the MnSO3·3H2O (001) surface (P2_1/c) (a half-occupied layer of H termination above a half-occupied layer of H and O) was studied in r2SCAN+U+rVV10, where its calculated surface band gap equals 4.53 eV.
The (110) surface of Ni5Al3 (Cmmm) (ending in half a plane of NiAl over Ni) was studied in DFT (r2SCAN), where its mean of the two principal surface stresses (tension positive) equals 2.6 N/m.